First-principles data

Compound & Space group & System & Theory & Remark & Result \\
\hline
IrSF & R3m & - & r2SCAN+rVV10 & - & zz component of the Ir electric-field-gradient tensor in its principal axis system -2.27 ×10²¹ V/m²; η of the EFG at Ir 0.00; magnitude of the Ir quadrupole coupling constant 44.9 MHz; maximum iridium nuclear quadrupole resonance (NQR) frequency 22.4 MHz \\
CaAu2GeSe4 & I222 & - & r2SCAN+rVV10 & - & zz component of the Au electric-field-gradient tensor in its principal axis system -42.7 ×10²¹ V/m²; η of the EFG at Au 0.04 \\
calcium pyroborate & P2_12_12_1 & positive charge carriers (holes) & r2SCAN + spin-orbit coupling & The holes are so heavy that they may hop rather than move in bands, which the calculation assumes & absolute Seebeck coefficient S(T = 900 K) at doping level N = 1e+18 cm⁻³ 812 μV K⁻¹; absolute Seebeck coefficient S(T = 900 K) at doping level N = 1e+19 cm⁻³ 613 μV K⁻¹; absolute Seebeck coefficient S(T = 900 K) at doping level N = 1e+20 cm⁻³ 415 μV K⁻¹; absolute Seebeck coefficient S(T = 900 K) at doping level N = 1e+21 cm⁻³ 217 μV K⁻¹ \\
LiTlHPO3 & C2 & - & r2SCAN+rVV10 & - & rms displacement u_rms of O along [100] at T = 298 K 0.158 angstrom; b-axis RMS displacement of O at 298 K 0.131 angstrom; u_rms,∥c(O, 298 K) 0.134 angstrom \\
bilayer with TiNBr on top of Bi2Te2Se & - & - & HSE06 with a spin-orbit shift & unreliable, as it has next to no gap & theoretical energy gap of Bi2Te2Se 0.506 eV; theoretical energy gap of TiNBr 1.597 eV \\
diamond cubic silicon & Fd-3m & Al–B complex (Al_{Si}–B_{Si}) & r2SCAN & - & (-1/-2) level relative to the valence band maximum 0.30 eV \\
MnAu6Al & I4/mmm & - & r2SCAN + spin-orbit coupling & - & orbital magnetic moment of manganese with spins along c 0.016 Bohr magnetons; orbital magnetic moment of aluminum with spins along c -0.005 Bohr magnetons; m_L(Mn) with spins along the a direction -0.010 Bohr magnetons \\
ScNbO4 & Pnc2 & Nb on Sc's site & r2SCAN with HSE06 band edges & - & zero-phonon line for hole capture in charge state +1 3.88 eV; lattice relaxation energy for hole capture by the +1 charge state 0.60 eV; average phonon energy ⟨ħω⟩ for hole trapping at a defect of charge +1 86 meV; lower-bound estimate of the Huang–Rhys parameter S for hole trapping in charge state +1 7.0; classical barrier ΔE_b for non-radiative hole capture in the +1 charge state 4.48 eV; luminescence band maximum for radiative capture of a hole by the defect with charge +1 3.28 eV \\